First-principles data

Calculations on the gas-phase reaction Si2Cl6 + H2O → Si(SiCl3)Cl2(OH) + HCl with r2SCAN-D4//PBE0-D3(BJ) yield a reaction enthalpy at 298 K of -13.9 kJ/mol. With ωB97M-V//PBE0-D3(BJ), we obtain for the gas-phase reaction Al(CH3CH(CH2)CH3)2(acac) → Al(CH3C(O)CHC(CH2)O)(CH3CH(CH2)CH3) + CH3CH(CH3)CH3 (acac: acetylacetonate) (remark: not checked against measurements) a reaction enthalpy at 298 K of 95.2 kJ/mol. With r2SCAN-D4//PBE0-D3(BJ), we obtain for the gas-phase reaction ZrCp2Me2 + H2O → ZrCp2Me(OH) + CH4 (remark: not checked against measurements) a reaction enthalpy at 298 K of -162.4 kJ/mol. Calculations on the addition MoOCl<sub>4</sub>(g) + NH<sub>3</sub>(g) → Mo(NH<sub>2</sub>)(OH)Cl<sub>4</sub>(g) with PW6B95-D3(BJ)//ωB97X-D3(BJ) (remark: not checked against measurements) yield a reaction enthalpy at 298 K of 68.5 kJ/mol. With r2SCAN-D4//ωB97X-D3(BJ), we obtain for Ti(N(CH<sub>3</sub>)<sub>2</sub>)4 + SiH<sub>4</sub> → Ti(N(CH<sub>3</sub>)<sub>2</sub>)3(SiH<sub>3</sub>) + HN(CH<sub>3</sub>)<sub>2</sub> (silylation, gas phase) (remark: not checked against measurements) a reaction enthalpy at 298 K of 82.6 kJ/mol. With PW6B95-D3(BJ)//ωB97X-D3(BJ), we obtain for the gas-phase ligand-exchange reaction MoF<sub>6</sub> + BH<sub>3</sub> → MoHF<sub>5</sub> + BH<sub>2</sub>F (remark: not checked against measurements) a reaction enthalpy at 298 K of -39.2 kJ/mol. Calculations on the gas-phase reaction Zn(NHMe)2 → ZnH(NHMe) + HN=CH2 with ωB97M(2)//PBE0-D3(BJ) (remark: not checked against measurements) yield a reaction enthalpy at 298 K of 110.7 kJ/mol. Calculations on the gas-phase reaction BiH2(iBu) → BiH + isobutane with PBE0-D3(BJ) (remark: not checked against measurements; spin-orbit coupling is treated only roughly) yield a reaction enthalpy at 298 K of -19.9 kJ/mol and a reaction entropy at 298 K and 1 bar of 124 J/(mol K).